Task: estimate the HSE06 result for C on Si's site near the interface of nitrided SiO2 on the polar faces of 4H-SiC (3.2 Å into the 4H-SiC from interface 1, the Si face, (0001), of 4H-SiC against nitrided SiO2, at a site bonded to 4 C) (remark: one site in one model; shallow levels aren't counted).
Answer: equilibrium charge state for E_F = E_VBM of 4H-SiC 1 e and stable charge state for E_F at the 4H-SiC conduction band minimum -1 e

Q: What does r2SCAN+rVV10//rev-vdW-DF2 give for chd adsorbed on Ru(0001) precovered with 1.9 (Cp) per nm² (1.59 nm² cell, chd: 1,3-cyclohexadiene) (remark: the same calculation in rev-vdW-DF2 missed its lab check on clean surfaces; the clean surface's cell may differ in width)?
A: The adsorption energy relative to that on the clean surface (positive = destabilized) is 0.47 eV.

Task: estimate the r²SCAN result for Si on As's site next to interstitial H in cubic BAs (F-43m) (charge 0, Cs symmetry, local vibrational mode: the 6th highest of 9, a bend or wag of H across its bonds to B and Si, in a phonon gap) (remark: its lab check passed, but had no case like this).
Answer: harmonic vibrational frequency shift on substituting ³⁰Si for the defect's ²⁸Si -0.3 cm-1

Q: What does GGA-PBEsol give for rock-salt AlN co-doped with 16.7 at.% Ca and 16.7 at.% Sn (cation basis) (fully relaxed Al32Ca8Sn8N48 supercell, one special quasi-random structure) (remark: not checked against measurements)?
A: The unit-cell parameter a is 4.310 angstrom.

Task: estimate the r2SCAN+rVV10 result for As_i in rhombohedral bismuth selenide.
Answer: nearest-neighbour As–Se distance, charge state +3 2.69 angstrom and nearest-neighbour As–Se distance, charge state -1 2.34 angstrom

Task: estimate the LAK on r2SCAN geometries result for a Ga atom (neighbours O at 1.81, 1.82, 1.86 and 1.88 Å; nearest metal Ga at 2.76 Å; 7.75 Å from the defect) at an O vacancy holding one H (charge 0; as H on metal; the missing O was bonded to 2 Ga and 1 Zn; nearest metals Ga at 1.8 Å, Ga at 1.8 Å, Zn at 2.2 Å, Ga at 3.0 Å and Zn at 3.1 Å) in amorphous Ga-Zn oxide (Ga:Zn = 2:1) (remark: a learned potential made the glass; this form is never the stable one in HSE06).
Answer: integrated s spin density within the atom's PAW sphere 0.002 electrons, p-projected spin density integrated over the atomic PAW sphere 0.001 electrons and net spin of d character in the atom's projector augmented-wave sphere 0.001 electrons

Q: What does ωB97M-V//ωB97X-D3(BJ) give for the gas-phase dissociative electron attachment e⁻ + YCp2Br → YCpBr⁻ + Cp (remark: not checked against measurements)?
A: The thermochemical threshold at 0 K is 3.76 eV.

Task: estimate the HSE06-D3(BJ)//r2SCAN+rVV10 result for the reaction OH* + MeOH → OMe* + H2O (surface group's replacement) on hydroxylated bixbyite Y2O3(111) bearing 3.1 bridging OH groups per nm² (simulation cell of area 1.94 nm²).
Answer: theoretical thin-slab band gap including surface states before the reaction 4.64 eV, highest occupied orbital energy E_HOMO of the unreacted slab (vacuum level at zero) -5.83 eV, energy of the slab's lowest unoccupied state relative to the vacuum level before reaction -1.19 eV and theoretical thin-slab E_g at the TS including surface states 4.65 eV